{"compound": "O-vacancy defect near the Al2O3–4H-SiC(0001) interface", "system": "interface 2, 4H-SiC (000-1) (C face)/amorphous Al2O3, d = 4.3 Å into the Al2O3, site bonded to 3 Al atoms", "method": "HSE06 hybrid DFT", "remark": "one site in one model; this method missed its lab check", "isotropic Al-27 hyperfine coupling of the atom with the most spin (charge state +1) [MHz]": 686.4}
{"compound": "single Sc adatom on a free-standing pristine 1T-TiS2 monolayer", "system": "at the first-order saddle point of the penetration path", "method": "r2SCAN+rVV10", "remark": "the spin state depends on the k-mesh", "Hirshfeld moment of Sc [μB]": 0.29, "net spin moment [μB]": 2.17}
{"compound": "the gas-phase dissociative electron attachment e⁻ + MoCl(NMe2) → MoCl⁻ + NMe2", "method": "r2SCAN-D4//ωB97X-D3(BJ)", "remark": "not checked against measurements; a ground state's spin is unsure", "thermochemical threshold energy at 0 K [eV]": 1.73}
{"compound": "surface reaction Al(CH3CH(CH3)O)Cl2(ads) → AlCl2(ads) + CH3CH(CH3)O(ads) on Al-terminated γ-TiAl(110)", "method": "rev-vdW-DF2", "remark": "this method puts whole depositions too far uphill", "reaction energy (each species adsorbed separately) [eV]": 0.42}
{"compound": "one Mo atom on suspended single-layer 1H-WSe2 with two vertically aligned Se vacancies, one per face", "method": "r2SCAN+rVV10", "remark": "not checked against measurements; assumes that the spin changes freely; leaving the opening costs more", "barrier to pass through the sheet from where it lands [eV]": 1.86}
{"compound": "a-InGaZnO (In:Ga:Zn = 10:1:1)", "system": "O atom (bonded to 2 In and 2 Zn; 3.97 Å from the defect) at an O vacancy (charge +2; the missing O was bonded to 2 In and 1 Ga; nearest metals In at 2.0 Å, In at 2.2 Å, Ga at 2.3 Å, In at 3.6 Å and Zn at 3.8 Å)", "method": "r2SCAN meta-GGA", "remark": "not checked against measurements; a learned potential made the glass; includes a lasting rearrangement of the glass; without the cell's charged background, about 0.2 eV higher per unit of positive charge; with the core hole its sign may differ", "initial-state O 1s binding-energy shift (relative to its element's mean in the defect-free film) [eV]": -0.64, "initial-state O 1s binding-energy shift (relative to the same atom without the defect) [eV]": -0.10}
{"compound": "HfO2 on Si(001) with a nitrided SiO2 interfacial layer", "system": "Si dangling bond (backed by three Si) (charge -1; 0.5 Å into the Si from the Si/SiO2 interface at the channel's upper face; nearest its centre are Si at 0.0 Å, Si at 2.3 Å and Si at 2.3 Å) in a stack", "method": "PBEsol on HSE06 geometries", "remark": "atoms' shifts narrowly missed their lab check; one small model of the interface", "initial-state Si 2p binding-energy shift caused by the defect (one atom 3.9 Å from the defect's centre, the 4th highest in value of 4 sorts there) [eV]": -0.38, "initial-state Si 2p binding-energy shift caused by the defect (one atom 3.9 Å from the defect's centre, the 3rd highest in value of 4 sorts there) [eV]": -0.27, "initial-state Si 2p binding-energy shift caused by the defect (one atom 3.9 Å from the defect's centre, the 2nd highest in value of 4 sorts there) [eV]": -0.21, "initial-state Si 2p binding-energy shift caused by the defect (one atom 3.9 Å from the defect's centre, the highest in value of 4 sorts there) [eV]": -0.15, "initial-state O 1s binding-energy shift caused by the defect (one atom 3.9 Å from the defect's centre) [eV]": -0.39}
{"compound": "a-InGaZnO (In:Ga:Zn = 4:1:1)", "system": "O atom (neighbours Zn at 2.00 Å (which has 4 O), In at 2.11 Å (5 O), In at 2.36 Å (5 O), In at 2.41 Å (5 O)), quenched structure 3, no defects, broadening of 1 eV, energy axis shifted so the ZnO peak matches experiment", "method": "r2SCAN with a full core hole", "remark": "not checked against measurements; a learned potential made the glass", "peak cross-section of the O K-edge absorption (1st of 2 peaks) [Mb]": 1.25, "peak cross-section of the O K-edge absorption (2nd of 2 peaks) [Mb]": 0.75}